Q: What does optB88-vdW//rev-vdW-DF2 give for the reaction CF3CHO* → CF3CO* + H* on Ir(111) precovered with 2.9 I per nm² (1.03 nm² cell) (remark: the same calculation in rev-vdW-DF2 missed its lab check on clean surfaces' barriers; any barrier to entering the layer is left out; only an estimate, as no saddle converged)?
A: The apparent activation barrier, referenced to the gas-phase reactant is -1.07 eV.

Q: What does rev-vdW-DF2 give for the loss of one H atom from adsorbed (CH₃)₃CNH₂ to the Ru(0001) surface, leaving CH₃C(CH₂)(CH₃)NH₂* and H*, at an oxygen precoverage of 9.8 atoms per nm² (slab cell with a surface area of 1.02 nm²) (remark: this method missed its lab check on clean surfaces' barriers; any barrier to entering the layer is left out)?
A: The apparent activation barrier, referenced to the gas-phase reactant is -0.86 eV.

Task: estimate the optB88-vdW//rev-vdW-DF2 result for HCHO(ads) → CH₂(ads) + O(ads) on Me-amd-precovered (2.5 nm⁻²) Rh(111) (1.57 nm² cell, Me-amd: N,N'-dimethylacetamidinate) (remark: the same calculation in rev-vdW-DF2 missed its lab check on clean surfaces' barriers; any barrier to entering the layer is left out).
Answer: apparent activation barrier, referenced to the gas-phase reactant -0.08 eV

Task: estimate the rev-vdW-DF2 result for the reaction HI* → H* + I* on Mo(110) precovered with 2.7 CH2CHCH2 per nm² (1.12 nm² cell) (remark: this method missed its lab check on clean surfaces' barriers; any barrier to entering the layer is left out).
Answer: apparent activation barrier, referenced to the gas-phase reactant -0.48 eV